First-principles data

Compound; Space group; Case; Functional; Remark; Result
Ca2NiAuIn4; Amm2; -; DFT-PBEsol; -; lowest optical phonon at the zone centre (negative if imaginary) 68.66 cm⁻¹
3R-YCuO2; -; +2.4% biaxial strain in the (0001) plane; PET-OMAD-S+D3(BJ) (machine-learned potential); -; volume 15.2 Å³/atom
orthorhombic Mo2RuNi; Cmmm; -; DFT-PBEsol; without LO-TO splitting; highest zone-center phonon frequency 244 cm-1
orthorhombic NbV2Si6; C222; -; DFT (r2SCAN); -; density of states within about 0.2 eV of the Fermi level 0.467 states/eV per atom
orthorhombic Au3Sn; Pmmn; -; hybrid DFT (HSE06); -; lowest optical phonon at the zone centre (negative if imaginary) 23.52 cm⁻¹
monoclinic AgAlSe2O8; C2/m; -; DFT-PBEsol; -; "lowest optical phonon at the zone centre (negative if imaginary) 34.54 cm⁻¹; mean electronic relative permittivity 3.445; long-wavelength refractive index (mean over directions) 1.856"
NbCuNi6; Cmmm; -; MS0; -; volume 11.2 Å³/atom
anti-ThCr2Si2-type Gd2BiO2; -; +1% uniaxial strain along [001]; MACE-MPA-0 (machine-learned potential); -; lowest optical phonon at the zone centre (negative if imaginary) 46.98 cm⁻¹
orthorhombic Na2GeBr2Cl2; Cmmm; -; PET-OMat-S (machine-learned potential); -; formation energy -1.42 eV/atom
rhombohedral Ga3Al2As4Sb; R3m; -; DFT (r2SCAN); -; formation energy -0.46 eV/atom
rhombohedral CdSiF6; R-3; -; PET-MAD-S 1.6 (machine-learned potential); -; "elastic constant C44 37.21 GPa; Poisson's ratio (Hill average) 0.191; longitudinal speed of sound in a polycrystal 3.604 km/s; transverse speed of sound in a polycrystal 2.228 km/s; elastic Debye temperature 317.0 K"
NbVW2; P4/mmm; -; HSE12; without LO-TO splitting; highest zone-center phonon frequency 335 cm-1